Computed values

formula	symmetry	method	V$_{MLIP}$ (MLIP-relaxed geometry, not DFT-relaxed) [Å3/atom]	MLIP formation energy (MLIP-relaxed structure, no DFT relaxation) [eV/atom]	MLIP energy above competing phases (MLIP-relaxed structure, no DFT relaxation) [meV per atom]
Pd$_{2}$PTe$_{2}$	P-3m1	a learned potential, on a structure that the potential relaxed and DFT didn't	20.33	-0.168	258
KBSe2	Fddd	a learned potential, on a structure that the potential relaxed and DFT didn't	24.56	-0.734	33
Ba$_{2}$In$_{13}$BiTe$_{2}$	Cmcm	a learned potential, on a structure that the potential relaxed and DFT didn't	30.02	-0.432	34
Li$_{3}$IrAl$_{3}$	R3m	a learned potential, on a structure that the potential relaxed and DFT didn't	14.23	-0.447	55
Sr2In	I4/mmm	a learned potential, on a structure that the potential relaxed and DFT didn't	39.30	-0.324	35
Li$_{9}$Pt$_{4}$Bi$_{3}$	P-43m	a learned potential, on a structure that the potential relaxed and DFT didn't	15.93	-0.449	99
TaBeSi	P-6m2	a learned potential, on a structure that the potential relaxed and DFT didn't	12.67	-0.289	152
Li$_{4}$CN$_{2}$F$_{2}$	Pmna	a learned potential, on a structure that the potential relaxed and DFT didn't	10.27	-1.775	52
Li$_{2}$Hf$_{2}$NbN$_{4}$	R-3m	a learned potential, on a structure that the potential relaxed and DFT didn't	10.35	-1.408	45
Lu$_{7}$Y$_{2}$Pd$_{4}$Cu$_{3}$	P4mm	a learned potential, on a structure that the potential relaxed and DFT didn't	21.07	-0.572	17
MgNiH$_{3}$	Pm-3m	a learned potential, on a structure that the potential relaxed and DFT didn't	7.25	-0.147	58
Hf$_{2}$O$_{3}$F$_{2}$	Pbam	a learned potential, on a structure that the potential relaxed and DFT didn't	13.87	-3.858	99